Simulation summary

Compound	System	Functional	Remark	Result
(101) face of α-cristobalite (SiO2) bearing 4.9 single silanols (≡Si–OH) per square nanometre	reaction Sn-O-H* + ZrCl4 → Sn-O-ZrCl3* + HCl (next cycle's ligand exchange; following O-H* + SnCl4 → O-SnCl3* + HCl and then O-SnCl3* + H2O → O-SnCl2(OH)* + HCl and then O-SnCl2(OH)* + H2O → O-SnCl(OH)2* + HCl and then O-SnCl(OH)2* + H2O → O-Sn(OH)3* + HCl; the grafted Sn is bonded to one O and one OH of the surface), 1.63 nm² supercell	rev-vdW-DF2//r2SCAN+rVV10	not checked against measurements; the starting surface has a lower form	overall reaction energy ΔE (isolated reactants → isolated products) -0.26 eV; reaction energy from separated reactants to separated products at the most favorable site found -0.49 eV; E(adsorbed products before desorption) − E(separated reactants) -0.63 eV; desorption energy of the gaseous byproduct 0.37 eV
baddeleyite-type hafnium(IV) oxide	In replacing Hf paired with F replacing O, charge -1, spin 1/2, on the O site with 3 Hf at a mean 2.08 Å, about C1 symmetry, nucleus: O with 2 Hf at 1.97 to 2.06 Å and 1 In at 2.16 Å, 2.16 Å from the atom with the most spin	HSE	this charge is never the stable one	local p-channel spin population (PAW-sphere projection) 0.030 electrons